{"formula": "CaO4Br2", "sg": "Ccce", "xc": "MACE-MPA-0+D3(BJ) (machine-learned potential)", "bulk modulus [GPa]": 20}
{"formula": "BeZnTe2", "sg": "Pmn21", "xc": "DFT (PBEsol)", "bulk modulus [GPa]": 55}
{"formula": "tantalum niobium arsenide TaNbAs2", "sg": "Pc", "xc": "DFT (PBEsol)", "bulk modulus [GPa]": 185}
{"formula": "MoMn5", "sg": "C2/m", "xc": "DFT (PBEsol)", "bulk modulus [GPa]": 257}
{"formula": "CsSiTe3", "sg": "P-1", "xc": "HISS+SOC", "bulk modulus [GPa]": 10}
{"formula": "TiNiPd2", "sg": "P4/mmm", "xc": "HSE06 hybrid DFT", "bulk modulus [GPa]": 201}
{"formula": "lithium magnesium lead selenide Li2MgPbSe4", "sg": "I-4", "xc": "DFT (PBEsol)", "bulk modulus [GPa]": 31}
{"formula": "cubic titanium trialuminide", "xc": "DFT (PBEsol)", "bulk modulus [GPa]": 112, "measured": "TiAl3 (tI8, I4/mmm): bulk modulus = 105.6 GPa (polycrystal, average of single-crystal constants)"}